Formula	Space group	Method	Result
orthorhombic TlCuZrSe₃	Cmcm, no. 63	r2SCAN	electron density of states mass 1.2 m_e; effective density of conduction states at 300 K 3.3e+19 per cm³; distance to the next conduction band 0.00 eV; hole mass 0.51 m_e; hole density of states mass 1.2 m_e; effective density of valence states at 300 K 3.2e+19 per cm³
orthorhombic ScNi₅P₂	Immm, no. 71	r2SCAN	absorption of a small sphere in water (400 to 700 nm) 19 μm²/μm³; absorption of a small sphere in water (700 to 1350 nm) 5.5 μm²/μm³
orthorhombic Na₂Ce₂Cl₇	Imm2, no. 44	HSE06	sizes of the largest moments within atomic spheres (Ce) 1.16 μB
triclinic C₁₃H₁₁Cl₂NO₂S	P1̄, no. 2	r²SCAN+rVV10	electron effective mass 2.80 m_e
cubic Ca₄Pt₇Ge₆	Im3̄m, no. 229	r2SCAN	quadrupole coupling size (Ge) 9.74 MHz; highest NQR line (Ge) 1.62 MHz
tetragonal HfRuPtAl	I4̄m2, no. 119	r2SCAN	states at the Fermi level per eV per atom of its element (Hf 5d) 0.21; states at the Fermi level per eV per atom of its element (Ru 4d) 0.25; states at the Fermi level per eV per atom of its element (Pt 5d) 0.11; states at the Fermi level per eV per atom of its element (Al 3p) 0.14
monoclinic CuGeTe₄	C2/m, no. 12	r²SCAN+rVV10	volume 25.1 Å³/atom
tetragonal SrRhGe₃	I4mm, no. 107	r2SCAN	interband ε2 (3 eV) 16; interband ε2 (5 eV) 7.1